## SiI4 adsorbed on the clean W(110) surface, coverage 0.88 per nm², reacted: split into Si (on W) and 4 × I (on W), 4 I-Si bonds opened
rev-vdW-DF2 results
shortest bond from adsorbate Si to surface W: 2.44 Å